Computed values

Al₂Mn₆ScGe₄ [#187] (spins alternating (0001) planes) was studied in r²SCAN, where its density of states N(E) averaged over approximately E_F ± 0.4 eV equals 0.663 states/eV per atom and its maximum local spin moment equals 2.369 μB.
AlZn₂AgLa₄ [#12] (R-3m order) was studied in WC, where its density of states N(E) averaged over approximately E_F ± 0.4 eV equals 0.896 states/eV per atom.
Ti₂HfSi₃ [#15] was studied in HSE12s+SOC, where its density of states N(E) averaged over approximately E_F ± 0.4 eV equals 0.309 states/eV per atom.
USn3 [P4/mmm] (+4.5% biaxial strain in the (110) plane, other dimensions held) was studied in r²SCAN, where its density of states N(E) averaged over approximately E_F ± 0.4 eV equals 0.685 states/eV per atom and its maximum local spin moment equals 2.553 μB.
Within r2SCAN+rVV10, TiSn2NbSe8 [P3m1] is found to have a density of states N(E) averaged over approximately E_F ± 0.4 eV of 0.283 states/eV per atom.
PdPt₅Se₁₂ [#12] was studied in LDA, where its density of states N(E) averaged over approximately E_F ± 0.4 eV equals 0.261 states/eV per atom.
Ta₄Te₇S [#6] (+4.5% biaxial strain in the (001) plane) was studied in r2SCAN+rVV10, where its density of states N(E) averaged over approximately E_F ± 0.4 eV equals 0.537 states/eV per atom.
Ti2NbMoS8 [Pmm2] was studied in GGA-PBEsol, where its density of states N(E) averaged over approximately E_F ± 0.4 eV equals 0.500 states/eV per atom.